Crystal	Space group	Method	Result
C9H9ClCuN5	P-1	r²SCAN+rVV10	hole effective mass mh* at 6° from the b* axis 7.2 m_0
BaPb₂Br₆	P-31m, No. 162	r²SCAN shifted to the HSE06 gap + spin-orbit coupling	n⊥c (λ = 589 nm) 2.14; nc(589 nm) 2.11